Q: What does r²SCAN+SOC give for Hf6AlGa2N3 [C2/m, #12]?
A: The DOS near E_F (about ±0.4 eV) is 0.324 states/eV per atom.

Q: What does GGA-PBEsol give for Ni3PtAg5 [Imm2, #44] (FM spin arrangement)?
A: The DOS near E_F (about ±0.4 eV) is 0.999 states/eV per atom, the spin polarization ratio near the Fermi energy is -32.52 % and the highest spin moment of any atom is 0.397 Bohr magnetons.

Q: What does r²SCAN give for Sc2TiN3 [I4/mmm, #139]?
A: The DOS near E_F (about ±0.4 eV) is 0.234 states/eV per atom.

Q: What does rSCAN give for In2Al6As7Bi [P3m1, #156]?
A: The DOS near E_F (about ±0.4 eV) is 0.135 states/eV per atom.